| crystal | symmetry | case | theory | remark | result |
|---|---|---|---|---|---|
| stannite-type Cu2ZnSnSe4 | - | Rh_Cu defect, 1 in 8 | PBEsol | doubtful: the moment doesn't fit the electron count, so bands are partly filled on this k-mesh | theoretical electronic gap between occupied and empty levels 0.000 eV |
| Al5N4As | Cm | V_Al^× defect (next to 4 N), 30-atom cell, from the pure elements | LDA | doubtful: it includes the strain energy of another functional's geometry | defect formation energy 5.9 eV |